Calculated properties

With HSE06, we obtain for the carbon-oxygen pair ($\mathrm{C_{As}}$–$\mathrm{O_{As}}$) in zinc-blende AlAs (space group F$\bar{4}$3m) (in its lowest form at each charge) (remark: the pair may not be bound; not checked against measurements) a V$_{rel}$ (q = -2, E$_{F}$ = VBM) of -52.6 Å3, a V$_{rel}$ (q = -2, E$_{F}$ = CBM) of -46.0 Å3, a biaxial strain coefficient of the defect formation energy ((001) plane, tensile positive), lowest value over all orientations, charge state -2, Fermi energy at the valence-band edge of 201 meV/%, a biaxial strain coefficient of the defect formation energy ((001) plane, tensile positive), highest value over all orientations, charge state -2, Fermi energy at the valence-band edge of 377 meV/%, a strain derivative of the defect formation energy for uniaxial stress along [110] (tensile strain positive), charge state -2, E$_{F}$ at the VBM, minimum over defect orientations of 49 meV/% and an upper limit over orientations of the formation energy vs. tensile strain slope, uniaxial stress along [110], charge -2, Fermi energy at the valence band edge of 188 meV/%.
Calculations on the initial uptake of Hf(NO3)4 with no inhibitor on clean W(110) compared with amorphous SiO$_{2}$ with an OH density of 4.1 nm⁻² (precursor at 10 Pa) with transition-state theory on rev-vdW-DF2//r²SCAN+rVV10 (no better than guessing on published processes) (remark: this method missed its lab check on sticking probabilities; first steps on ideal surfaces, not a film's selectivity; one patch of a glass that a learned potential made; the slab has a lower form; this approach missed its lab check on selectivity; uptake on W(110) may be too high) yield a log10 uptake rate on W(110) minus log10 uptake rate on SiO$_{2}$ at 150 °C of 4.7, a log10 uptake rate on W(110) minus log10 uptake rate on SiO$_{2}$ at 250 °C of 5.0 and a log10 uptake rate on W(110) minus log10 uptake rate on SiO$_{2}$ at 350 °C of 5.2.
With HISS, we obtain for an O vacancy with 2 of its neighboring O swapped for 2 N, near the a-Al$_{2}$O$_{3}$/a-InGaZnO$_{4}$ interface (0.7 Å into the amorphous InGaZnO4 from interface 2) (remark: one site in one model; a lower structure may be missing; includes a wider rearrangement of the stack; an unsure charge correction; not checked against measurements) a passivation reaction energy (exothermic negative), chemical potentials from N$_{2}$ and O$_{2}$ molecules, Fermi level at midgap of amorphous InGaZnO$_{4}$ of 5.69 eV.
With HSE06 (partly with r²SCAN force constants) + T-matrix and Boltzmann transport, we obtain for fluorine replacing oxygen ($\mathrm{F_{O}}$) in periclase (MgO) (charge +1, no free-carrier scattering, 1e20 defects/cm³) (remark: the same calculation in r2SCAN missed its lab check on dopants that give free carriers; the defect's scattering is probably a little low) a lattice thermal conductivity κ$_{L}$ at 200 K of 79.1 W/mK, a lattice thermal conductivity κ$_{L}$ at 400 K of 36.6 W/mK and a lattice thermal conductivity κ$_{L}$ at 600 K of 23.2 W/mK.
With RPBE on rescaled rev-vdW-DF2 geometries, we obtain for arsenic incorporated at one Si lattice site 4.4 Å beneath the Si-terminated (112) surface of WSi$_{2}$ (tetragonal) (remark: the same calculation in rev-vdW-DF2 missed its lab check on pure metals) a ΔE for host + AsH$_{3}$(g) → host with As in place of one Si + 3/2 H$_{2}$(g) + Si(s) of 0.45 eV.
With a mean-field microkinetic model on RPBE//rev-vdW-DF2 (worse than guessing on published processes), we obtain for rhodium thermal ALD on a Rh(111) substrate with [Rh(hfac)(CO)$_{2}$] as precursor and O$_{2}$ and NH$_{3}$ as first and second co-reactants (doses: 10 Pa for 2 s then 100 Pa for 10 s then 100 Pa for 10 s, with 5 s purges, hfac: hexafluoroacetylacetonate) (remark: this model missed its lab check; the model has no sink for the precursor's carbon, so any that stays limits growth; no growth of Rh, with solid C favoured; that may be false, as this functional puts deposition too far uphill) a net Rh GPC at 100 °C of 0.00 atoms/nm².
With optB88-vdW//rev-vdW-DF2, we obtain for Al(CH3CH(CH3)O)I adsorbed on Al-terminated γ-TiAl(110) (remark: the same calculation in rev-vdW-DF2 missed its lab check) an energy of formation from Al(s), CH$_{4}$(g), H$_{2}$O(g), HI(g) and H$_{2}$(g) of -1.98 eV.
Calculations on the reaction Si-H* + SiH3(NiPr2) → Si-SiH3* + HNiPr2 (ligand exchange on a hydrogen-ended surface) on hydrogen-terminated (100) surface of Si$_{0.5}$Ge$_{0.5}$ (2×1 reconstruction, one H per dimer atom) (1.22 nm² cell) with r²SCAN+rVV10 (remark: not checked against measurements; one random arrangement of the alloy; the by-product is still bonded) yield a reaction energy ΔE, separated reactants → adsorbed products (before desorption) of -0.03 eV and a desorption energy of the volatile product of 0.00 eV.
With r²SCAN, we obtain for rhodium replacing hafnium ($\mathrm{Rh_{Hf}}$) in baddeleyite-type HfO$_{2}$ (net spin 1 μB at charge -2 and 0 μB at charge -3, in a metastable form at charge -2) (remark: the host also self-traps holes; such energies were too low in their lab check) a vertical PL energy, valence band hole captured by the defect at q = -3 of 2.45 eV and a vertical absorption energy for exciting a valence band electron to the defect at charge -2 of 4.19 eV.
Calculations on γ-Nb4N3 (space group I4/mmm) (r2SCAN structure) with PBEsol yield a Sharvin conductance per unit area through the (001) plane of 0.602 ×10¹⁵ S/m², a Sharvin conductance per unit area through the (100) plane of 0.761 ×10¹⁵ S/m², a Sharvin conductance per unit area through the (110) plane of 0.725 ×10¹⁵ S/m², a Sharvin conductance per unit area through the (101) plane of 0.765 ×10¹⁵ S/m² and a Sharvin conductance per unit area through the (111) plane of 0.737 ×10¹⁵ S/m².
With r²SCAN + T-matrix and Boltzmann transport, we obtain for hafnium replacing boron ($\mathrm{Hf_{B}}$) in zinc-blende BP (space group F$\bar{4}$3m) (charge +1, Hf relaxed off the site, no free-carrier scattering) (remark: this method missed its lab check on dopants that give free carriers; rough, as it's largely extrapolated to long waves) a 300 K lattice thermal conductivity at a defect density of 1E21 cm-3 of 24.6 W/mK.
With PBEsol, we obtain for interstitial O at the coincidence interface of C54 TiSi2(001) with bcc Ta(110) (one solute atom per 1.18 nm², matched at 6:15 surface cells, rotated by 10.7°, Ta strained by 1.6% and 0.2%, with a the shortest axis and c the longest) (remark: the same calculation in r2SCAN missed its lab check; an idealized interface, with no sites tried inside the Ta; the conductor would break within itself first) a Rice-Wang change in work of separation per solute atom, solute on the Ta fracture surface (negative if embrittling) of -1.41 eV.
Calculations on the reaction O-H* + O-Hf(NEtMe)3* → (O)2Hf(NEtMe)2* + HNEtMe (later ligand exchange; following O-H* + Hf(NEtMe)4 → O-Hf(NEtMe)3* + HNEtMe; the grafted Hf is bonded to one O and two OH of the surface) on hydroxylated α-Al2O3(0001), with 15.3 bridging OH per nm² (1.37 nm² cell) with ωB97M-V//r²SCAN+rVV10 (remark: not checked against measurements) yield a reaction energy to the separated products of 0.85 eV, a reaction energy to the separated products at the best site found of 0.29 eV, a reaction energy with products still adsorbed of -0.23 eV and a desorption energy of the volatile product of 1.08 eV.
Calculations on the reaction Cl* + H* → HCl(g) (recombinative desorption) at the two atoms of one dimer (Ge-Cl and Ge-H) on otherwise H-terminated Ge(001)-2×1 with −1.5% in-plane strain (2.48 nm² cell) with RPBE//r²SCAN+rVV10 (remark: r2SCAN+rVV10 missed its lab check on barriers) yield a reaction barrier of 1.50 eV, a ΔE‡_rev (adsorbed products) of 0.06 eV and an energetic span δE, max(E$_{j}$ − E$_{i}$) with state j after state i, desorption included of 1.50 eV.
With ωB97M-V/C-PCM//B3LYP-D4, we obtain for the aqueous cleavage of the Si-Si bond of Si(SiH3)F2-SiH3 (a cluster model of silicon) by water (helped by F⁻) (3 further explicit waters, etchant at 1 mol/L, associative path) (remark: this method missed its lab check) a maximum Gibbs energy rise from the reactants or any on- or off-path minimum to a later transition state at 25 °C of 62.6 kJ/mol and a log10 of the reaction rate per bond in 1/s from the Eyring equation at 25 °C with 1 M etchant of 1.8.
Calculations on a C atom (bonded to 2 O and C, and to Si of the surface) of intact adsorbed EtCOOH on clean Si(100)-p(2×2) with buckled dimers (coverage 0.85 per nm²) with HSE06 ΔSCF on r²SCAN+rVV10 geometries yield a C 1s core ionization energy (relative to the vacuum level of the surface with no adsorbate, calibrated using one experimental peak) of 291.65 eV.
Calculations on a Cl atom (bonded to Mo) of intact adsorbed MoOCl4 on bare RuAl(110) (coverage 1.00 per nm²) with r²SCAN ΔSCF on r²SCAN+rVV10 geometries (remark: not checked against measurements; at best metastable, as a reacted form is lower; a charge-transfer final state, so the main line may lie higher) yield a Cl 2p3/2 binding energy shift relative to Cl bonded to Mo in gas-phase MoOCl$_{4}$ (work function of the adsorbate-free surface added) of -3.36 eV and a screening term in ΔE$_{B}$(Cl 2p3/2) relative to Mo-bound Cl in MoOCl$_{4}$(g), with the adsorbate-free work function φ added to the Fermi-referenced E$_{B}$ of -2.00 eV.
With B2GP-PLYP-D3(BJ)//ωB97X-D3(BJ), we obtain for the gas-phase dissociative ionization e⁻ + Ga(MeCp)Me2 → Ga(MeCp)Me + CH3⁺ + 2 e⁻ (remark: not checked against measurements) a thermochemical threshold at 0 K of 12.89 eV.
Calculations on SiO adsorbed on Ir(111) with detailed balance with unit sticking on RPBE//rev-vdW-DF2 (remark: the same calculation in rev-vdW-DF2 missed its lab check on binding energies) yield a log10 of the desorption rate constant in s⁻¹ at 200 °C of -10.4, a log10 of the desorption rate constant in s⁻¹ at 300 °C of -5.9 and a log10 of the desorption rate constant in s⁻¹ at 400 °C of -2.7.
With LAK on r²SCAN geometries, we obtain for an O atom (bonded to 2 Ga and 1 Zn at 1.83 to 1.91 Å) in a-InGaZnO (In:Ga:Zn = 1:3:6) (defect-free, quenched sample 1) (remark: such values missed their lab check; a learned potential made the glass) a ¹⁷O quadrupole coupling constant (C_Q) of 4.42 MHz.
Calculations on one fluorine atom captured by a single vacancy in Ag (space group Fm$\bar{3}$m) (F next to 12 Ag, including the vacancy's formation, F taken from F2 gas) with r²SCAN (remark: not checked against measurements) yield an energy of solution ΔE$_{sol}$ (ZPE not included) of -1.73 eV.
With r²SCAN+rVV10, we obtain for perovskite BaTiO3 with 1 Sn for Ti in 8 formula units (stress-free, space group R3m, pseudocubic axes a ≤ b ≤ c) (remark: not checked against measurements) a unit-cell edge length a of 4.021 Å, a length of lattice vector b of 4.021 Å, a unit cell parameter c of 4.021 Å, a formula-unit volume of 65.00 Å3, an average bond angle at the anions bridging octahedra of 173.3 degrees and a largest deviation of α, β or γ from 90° of 0.1 degrees.
With PBEsol on HSE06 geometries, we obtain for the carbon-hydrogen pair ($\mathrm{C_{O}}$–$\mathrm{H_{i}}$) in ordered Hf$_{0.5}$Zr$_{0.5}$O$_{2}$ (space group Pc) (polar orthorhombic phase, Hf and Zr in alternate (001) planes, charge 0, spin 1/2, on the O site with 2 Hf and 1 Zr at a mean 2.11 Å, about C1 symmetry, nucleus: H with 1 C at 1.10 Å, 1 Zr at 2.43 Å and 2 Hf at 2.48 to 2.54 Å, part of the defect, 1.1 Å from the atom with the most spin) (remark: this charge is never the stable one) an isotropic component of the ¹H hyperfine tensor of -12.8 MHz, a ¹H anisotropic hyperfine constant b (A∥ = a + 2b) of -14.3 MHz and a Voronoi atomic spin population ρ of 0.054 electrons.
Calculations on CdRuY$_{4}$ (space group F$\bar{4}$3m) (r2SCAN structure) with r²SCAN + Boltzmann transport with a constant mean free path (remark: this method missed its lab check; the bands' parts of the mean Hall coefficient nearly cancel, so unequal scattering could change even its sign) yield an apparent charge-carrier density from the modulus of the mean Hall constant at 295 K of 4.28 ×10²² cm⁻³ and a μ$_{H}$/λ at 295 K (mean free path λ in nm) of 0.229 cm2/V·s.
With r²SCAN+rVV10, we obtain for one N2 molecule in amorphous SiBCN with 8% H (modelled as Si28B24N54C8H10) (at one cell's bottleneck, in a ring of 3 Si, 2 B, 1 C and 4 N atoms, centred 1.17 Å from the nearest atom of the undisturbed glass, closest contact N to N 2.26 Å) (remark: not checked against measurements; the glass is a bond-switching model; for the intact gas, which may also react with the glass; counted from a lower form of the glass) an energy barrier for permeation from the gas phase to the highest saddle point on the most favourable path through the glass of 4.11 eV, a migration barrier from the lowest-energy site to the highest saddle point on the most favorable path through the glass of 4.32 eV and a zero-point energy correction to the permeation barrier of 0.08 eV.
With CCSD(T)//ωB97X-D3(BJ), we obtain for the reaction CHF$_{2}$Br(g) + e⁻ → CHFBr⁻(g) + F(g) (remark: not checked against measurements) a thermochemical threshold at 0 K of 3.63 eV.
Calculations on single Sb atom on freestanding 1T-TiS$_{2}$ monolayer with one S vacancy in the top S layer (where it lands from above) with r²SCAN+rVV10 (remark: this method missed its lab check) yield a vertical displacement from the sheet midplane, upward positive of 2.26 Å.
With ωB97M-V/SMD//B3LYP-D4 with no outer waters, we obtain for [InCl$_{2}$(OH)(H$_{2}$O)$_{3}$] dissolved in water (octahedral, singlet) a Wiberg index for the indium–chlorine bond of 0.64, an In–OH Wiberg bond index of 0.54, a smallest Wiberg bond order among the In–OH2 bonds of 0.22 and a max Wiberg BO for In–aqua bonds of 0.24.
Calculations on the reaction O-H* + O-AlMe2* → (O)2AlMe* + CH4 (later ligand exchange; following O-H* + AlMe3 → O-AlMe2* + CH4; the grafted Al is bonded to one O and one OH of the surface) on amorphous InGaZnO$_{4}$ with 6.9 OH/nm² (1.16 nm² cell) with rev-vdW-DF2//r²SCAN+rVV10 (remark: not checked against measurements; one patch of a glass that a learned potential made) yield a reaction energy to the separated products of -0.61 eV, a reaction energy with products still adsorbed of -0.73 eV and a desorption energy of the volatile product of 0.12 eV.
Calculations on the band of the scissor of NH2 bonded to Si (5 modes per cell) at the reacting site before the step N-H* + Hf(NEtMe)4 → N-Hf(NEtMe)3* + HNEtMe on β-Si3N4(0001) with 6.0 NH2 and 6.0 NH per nm² (1.5 nm² cell) with rev-vdW-DF2 (remark: such values missed their lab check in r2SCAN+rVV10) yield an intensity-weighted average harmonic wavenumber of 1482 cm⁻¹.
With non-spin-polarized r²SCAN+rVV10//rev-vdW-DF2 in VASP, we obtain for the reaction cyclo[CH(SiCl3)CHCHCHCH]* → cyclo[CH(SiCl2)CHCHCHCH]* + Cl* on C54-TiSi2(111) (remark: the same calculation in rev-vdW-DF2 missed its lab check; these minima needn't be the lowest) an activation barrier of the forward step, referenced to the local minimum just before the saddle point of 1.009 eV and a barrier of the reverse reaction from the nearest minimum on the product side of the transition state of 1.080 eV.
Calculations on the Be–Os pair (neutral atoms, isolated) (lowest electronic state found, head-on collision, by centre-of-mass energy) with scalar-relativistic r²SCAN (remark: not checked against measurements) yield a r$_{min}$ at 300 eV of 0.581 Å, a r$_{min}$ at 1000 eV of 0.3892 Å and a r$_{min}$ at 3000 eV of 0.2493 Å.